Computed values

According to r²SCAN+D4, Cu2InGaO4 (P-6m2) (+1.5% uniaxial strain along [0001]) has a strain-induced change in total energy of 2.983 meV atom⁻¹ and a uniaxial stress (+ tensile, − compressive) of 5.265 GPa. At the non-SCC DFTB (tight binding) level, high quartz (silicon dioxide) (+2.4% uniaxial strain along [1-100]) shows a strain-induced change in total energy of 2.919 meV atom⁻¹ and a uniaxial stress (+ tensile, − compressive) of 3.066 GPa. At the r2SCAN meta-GGA level, Pb3CdS4 (Pmmm) (-1% biaxial strain in the (001) plane) shows a strain-induced change in total energy of 1.859 meV atom⁻¹ and a mean in-plane stress σ_∥ (positive = tensile) of -1.137 GPa. At the MACE-MPA-0 (machine-learned potential) level, TiCrCN (Pmmm) (+3% shear strain between [010] and [001]) shows a strain-induced change in total energy of 2.543 meV atom⁻¹ and a σ_shear of 3.066 GPa. According to DFT (PBE), In3Al4P5As2 (Cm) (+2.4% shear strain between [001] and [010]) has a strain-induced change in total energy of 1.955 meV atom⁻¹ and a σ_shear of 1.099 GPa. At the DFT (PBE) level, rutile GeO2 (P42/mnm) (+1% biaxial strain in the (001) plane) shows a strain-induced change in total energy of 1.540 meV atom⁻¹ and a mean in-plane stress σ_∥ (positive = tensile) of 2.885 GPa. At the rigid-ion Morse (force field) level, Ba2TiSnO6 (P4/mmm) (+2.4% uniaxial strain along [001], other dimensions held) shows a strain-induced change in total energy of 5.644 meV atom⁻¹ and a uniaxial stress (+ tensile, − compressive) of 5.379 GPa. According to DFT-LDA, Sn5GeSi10 (P2) (+2% biaxial strain in the (100) plane, other dimensions held) has a strain-induced change in total energy of 9.570 meV atom⁻¹ and a mean in-plane stress σ_∥ (positive = tensile) of 3.042 GPa.